{"formula": "Pd2B", "sg": "Pnnm, no. 58", "case": "Ti-on-Pd substitution, 1 in every 16 substituted", "xc": "DFT (PBEsol)", "substitution energy [eV]": 0.25}